compound & symmetry & functional & calculated band gap [eV] \\
\hline
SrSbF7 & P-1 & HSE06 & 6.25 \\